Calculated properties

[r2SCAN] Heusler Co2VAl: ρ_calc = 6.95 g/cc, decomposition energy ΔEd (compound minus competing phases) = -94 meV/atom, cohesive energy of the solid = 4.87 eV atom⁻¹, total DOS at the Fermi energy = 0.28 per eV per atom
[diffusion Monte Carlo on cohesion (with LDA's fixed nodes, against r2SCAN)] ordered CsI0.5Br0.5 (R-3m, rhombohedral): cohesive energy correction ΔE_coh from diffusion quantum Monte Carlo = 0.16 eV atom⁻¹
[r2SCAN+rVV10] Ca5Pb2S2I10 (P3m1): net magnetization = 0.0 μB per atom
[PBE] ScNiAlSi (Cmc21, orthorhombic): bulk modulus = 123 GPa